When Al$_3$NiMg (Pnma) is calculated with r2SCAN, the bulk modulus B is 88 GPa.